{"formula": "C8H32N4O16P4", "sg": "P-1", "xc": "r²SCAN+rVV10", "electron DOS effective mass [m0]": 0.82, "effective density of states at the conduction band edge at 300 K [per cm³]": 1.9e+19, "energy difference between the first and second conduction bands [eV]": 0.90, "effective hole mass [m0]": 15, "density of states effective mass of holes [m0]": 12, "effective density of states at the valence band edge at 300 K [per cm³]": 9.9e+20}
{"formula": "NaLi6IrO6", "sg": "#12", "xc": "r2SCAN", "electron DOS effective mass [m0]": 8.2, "effective density of states at the conduction band edge at 300 K [per cm³]": 5.9e+20, "gap to the next-higher conduction band in the same spin channel [eV]": 0.06, "effective hole mass [m0]": 16, "density of states effective mass of holes [m0]": 17, "effective density of states at the valence band edge at 300 K [per cm³]": 1.8e+21}
{"formula": "SrNi2F6", "sg": "P-31m", "xc": "r²SCAN+U", "electron DOS effective mass [m0]": 10, "effective density of states at the conduction band edge at 300 K [per cm³]": 8.3e+20, "gap to the next-higher conduction band in the same spin channel [eV]": 0.02, "energy offset to the CBM of the other spin channel [eV]": 0.35, "effective hole mass [m0]": 16, "density of states effective mass of holes [m0]": 13}
{"formula": "weberite Na2NiCrF7", "xc": "r²SCAN+U", "electron DOS effective mass [m0]": 5.6, "effective density of states at the conduction band edge at 300 K [per cm³]": 3.3e+20, "gap to the next-higher conduction band in the same spin channel [eV]": 0.00, "energy offset to the CBM of the other spin channel [eV]": 0.91, "effective hole mass [m0]": 25, "density of states effective mass of holes [m0]": 20}
{"formula": "GaAmO3", "sg": "#194", "xc": "r2SCAN", "electron DOS effective mass [m0]": 0.42, "effective density of states at the conduction band edge at 300 K [per cm³]": 6.9e+18, "gap to the next-higher conduction band in the same spin channel [eV]": 0.05, "effective hole mass [m0]": 3.3, "density of states effective mass of holes [m0]": 11, "effective density of states at the valence band edge at 300 K [per cm³]": 9.7e+20}
{"formula": "C11H11NO6", "sg": "#2", "xc": "r²SCAN+rVV10", "electron DOS effective mass [m0]": 9.6, "effective density of states at the conduction band edge at 300 K [per cm³]": 7.5e+20, "energy difference between the first and second conduction bands [eV]": 0.01, "effective hole mass [m0]": 4.3, "density of states effective mass of holes [m0]": 6.6, "effective density of states at the valence band edge at 300 K [per cm³]": 4.2e+20}
{"formula": "Zr3BrCl7", "sg": "#156", "xc": "r²SCAN+rVV10", "electron DOS effective mass [m0]": 7.3, "effective density of states at the conduction band edge at 300 K [per cm³]": 4.9e+20, "gap to the next-higher conduction band in the same spin channel [eV]": 0.05, "density of states effective mass of holes [m0]": 22, "effective density of states at the valence band edge at 300 K [per cm³]": 2.6e+21, "valence-band separation E_v1 − E_v2 within the VBM spin channel [eV]": 0.04}
{"formula": "Y3BO6", "sg": "#36", "xc": "r2SCAN", "electron DOS effective mass [m0]": 7.6, "effective density of states at the conduction band edge at 300 K [per cm³]": 5.3e+20, "energy difference between the first and second conduction bands [eV]": 0.00, "effective hole mass [m0]": 1.7, "density of states effective mass of holes [m0]": 2.9, "effective density of states at the valence band edge at 300 K [per cm³]": 1.3e+20}
{"formula": "Na2BaPu2O7", "sg": "I4/mmm", "xc": "r2SCAN", "electron DOS effective mass [m0]": 26, "effective density of states at the conduction band edge at 300 K [per cm³]": 3.4e+21, "gap to the next-higher conduction band in the same spin channel [eV]": 0.00, "effective hole mass [m0]": 3.8, "density of states effective mass of holes [m0]": 4.5, "effective density of states at the valence band edge at 300 K [per cm³]": 2.4e+20}
{"formula": "K3Ce2PuSe6", "sg": "#12", "xc": "r²SCAN+rVV10", "electron DOS effective mass [m0]": 14, "effective density of states at the conduction band edge at 300 K [per cm³]": 1.4e+21, "gap to the next-higher conduction band in the same spin channel [eV]": 0.03, "energy offset to the CBM of the other spin channel [eV]": 0.79, "density of states effective mass of holes [m0]": 16, "effective density of states at the valence band edge at 300 K [per cm³]": 1.5e+21}
{"formula": "SrAl2As2", "sg": "#194", "xc": "r2SCAN", "electron DOS effective mass [m0]": 1.3, "effective density of states at the conduction band edge at 300 K [per cm³]": 3.5e+19, "energy difference between the first and second conduction bands [eV]": 0.00, "effective hole mass [m0]": 0.22, "density of states effective mass of holes [m0]": 0.29, "effective density of states at the valence band edge at 300 K [per cm³]": 4e+18}
{"formula": "C9H17B10NO", "sg": "#2", "xc": "r²SCAN+rVV10", "electron DOS effective mass [m0]": 8.2, "effective density of states at the conduction band edge at 300 K [per cm³]": 5.9e+20, "energy difference between the first and second conduction bands [eV]": 0.00, "effective hole mass [m0]": 29, "density of states effective mass of holes [m0]": 15, "effective density of states at the valence band edge at 300 K [per cm³]": 1.5e+21}
{"formula": "BaMnSi3O9", "sg": "P-6c2", "xc": "r²SCAN+U", "electron DOS effective mass [m0]": 18, "effective density of states at the conduction band edge at 300 K [per cm³]": 2e+21, "gap to the next-higher conduction band in the same spin channel [eV]": 0.00, "effective hole mass [m0]": 3.6, "density of states effective mass of holes [m0]": 7.9, "effective density of states at the valence band edge at 300 K [per cm³]": 5.6e+20}
{"formula": "V2O3F2", "sg": "P-1", "xc": "r²SCAN+U", "electron DOS effective mass [m0]": 4.0, "effective density of states at the conduction band edge at 300 K [per cm³]": 2e+20, "gap to the next-higher conduction band in the same spin channel [eV]": 0.31, "energy offset to the CBM of the other spin channel [eV]": 0.87, "effective hole mass [m0]": 5.4, "density of states effective mass of holes [m0]": 5.4}
{"formula": "BaCaAuSb", "sg": "#216", "xc": "r²SCAN+rVV10", "electron DOS effective mass [m0]": 1.1, "effective density of states at the conduction band edge at 300 K [per cm³]": 2.8e+19, "energy difference between the first and second conduction bands [eV]": 0.83, "effective hole mass [m0]": 0.29, "density of states effective mass of holes [m0]": 1.5, "effective density of states at the valence band edge at 300 K [per cm³]": 4.5e+19}
{"formula": "Cs3Sc2PuTe6", "sg": "#12", "xc": "r²SCAN+rVV10", "electron DOS effective mass [m0]": 11, "effective density of states at the conduction band edge at 300 K [per cm³]": 8.6e+20, "gap to the next-higher conduction band in the same spin channel [eV]": 0.00, "effective hole mass [m0]": 1.3, "density of states effective mass of holes [m0]": 1.4, "effective density of states at the valence band edge at 300 K [per cm³]": 4.1e+19}
{"formula": "h-LuFeO3", "sg": "#185", "xc": "r²SCAN+U", "electron DOS effective mass [m0]": 17, "effective density of states at the conduction band edge at 300 K [per cm³]": 1.8e+21, "gap to the next-higher conduction band in the same spin channel [eV]": 0.00, "effective hole mass [m0]": 3.4, "density of states effective mass of holes [m0]": 7.4, "effective density of states at the valence band edge at 300 K [per cm³]": 5.1e+20}
{"formula": "Rb2OsF6", "sg": "#164", "xc": "r2SCAN", "electron DOS effective mass [m0]": 32, "effective density of states at the conduction band edge at 300 K [per cm³]": 4.6e+21, "gap to the next-higher conduction band in the same spin channel [eV]": 0.03, "effective hole mass [m0]": 17, "density of states effective mass of holes [m0]": 19, "effective density of states at the valence band edge at 300 K [per cm³]": 2.1e+21}
{"formula": "FrNa2AsS4", "sg": "#121", "xc": "r²SCAN+rVV10", "electron DOS effective mass [m0]": 0.88, "effective density of states at the conduction band edge at 300 K [per cm³]": 2.1e+19, "energy difference between the first and second conduction bands [eV]": 2.20, "effective hole mass [m0]": 1.9, "density of states effective mass of holes [m0]": 3.7, "effective density of states at the valence band edge at 300 K [per cm³]": 1.8e+20}
{"formula": "Pb2TiO(SeO3)2ClF", "sg": "#4", "xc": "r2SCAN", "electron DOS effective mass [m0]": 5.5, "effective density of states at the conduction band edge at 300 K [per cm³]": 3.2e+20, "energy difference between the first and second conduction bands [eV]": 0.32, "effective hole mass [m0]": 3.8, "density of states effective mass of holes [m0]": 6.0, "effective density of states at the valence band edge at 300 K [per cm³]": 3.7e+20}
{"formula": "BaCuCrS3", "sg": "P21/m", "xc": "r2SCAN", "electron DOS effective mass [m0]": 1.6, "effective density of states at the conduction band edge at 300 K [per cm³]": 5.3e+19, "gap to the next-higher conduction band in the same spin channel [eV]": 0.01, "effective hole mass [m0]": 1.2, "density of states effective mass of holes [m0]": 3.1, "effective density of states at the valence band edge at 300 K [per cm³]": 1.4e+20}
{"formula": "Sr4BiTe2Br", "sg": "#139", "xc": "r²SCAN+rVV10", "electron DOS effective mass [m0]": 0.76, "effective density of states at the conduction band edge at 300 K [per cm³]": 1.7e+19, "energy difference between the first and second conduction bands [eV]": 0.00, "effective hole mass [m0]": 0.53, "density of states effective mass of holes [m0]": 0.83, "effective density of states at the valence band edge at 300 K [per cm³]": 1.9e+19}
{"formula": "KLaSiTe4", "sg": "#4", "xc": "r²SCAN+rVV10", "electron DOS effective mass [m0]": 2.4, "effective density of states at the conduction band edge at 300 K [per cm³]": 9.4e+19, "energy difference between the first and second conduction bands [eV]": 0.19, "effective hole mass [m0]": 0.65, "density of states effective mass of holes [m0]": 1.4, "effective density of states at the valence band edge at 300 K [per cm³]": 4.2e+19}
{"formula": "Zr2Ni2AlBi", "sg": "#122", "xc": "r2SCAN", "electron DOS effective mass [m0]": 1.1, "effective density of states at the conduction band edge at 300 K [per cm³]": 2.7e+19, "energy difference between the first and second conduction bands [eV]": 0.00, "effective hole mass [m0]": 2.1, "density of states effective mass of holes [m0]": 7.2, "effective density of states at the valence band edge at 300 K [per cm³]": 4.8e+20}